Calculated properties

GGA-PBEsol run on Bi1 Ga2 In2 P3 (Cm) (remark: doubtful) finished: D(E) averaged from about 0.2 eV below to about 0.2 eV above EF = 0.081 states/eV per atom
PET-OMat-S (machine-learned potential) run on As1 Ga5 N4 (R3m) finished: Voigt–Reuss–Hill shear modulus = 63.20 GPa, E_Hill = 162.0 GPa, single-crystal elastic constant C11 = 210.7 GPa, single-crystal elastic constant C12 = 70.32 GPa, single-crystal elastic constant C13 = 76.94 GPa, single-crystal elastic constant C33 = 248.6 GPa
GGA-PBEsol run on Pb8 S3 Se5 (P2/m) finished: mean distance between the lead site and the 6 closest atoms = 3.011 Å
GGA-PBE run on Mg3ZnO4 (Imm2) finished: calculated smallest direct gap = 2.708 eV
GFN1-xTB (tight binding) run on Ge3 Si4 Sn3 (Imm2), +2.4% biaxial strain parallel to (100) finished: strain energy Es = 10.63 meV per atom, mean in-plane stress (negative in compression) = 2.615 GPa
GGA-PBEsol run on Co1 Ni1 Si6 V1 (I4mm) finished: D(E) averaged from about 0.2 eV below to about 0.2 eV above EF = 0.304 states/eV per atom
GGA-PBE run on Bi1 Pd5 Sn1 (R3m) finished: D(E) averaged from about 0.2 eV below to about 0.2 eV above EF = 0.508 states/eV per atom
GGA-PBE run on Fe2CoNiB2 (Fmm2) finished: calculated band-gap energy = 0.00 eV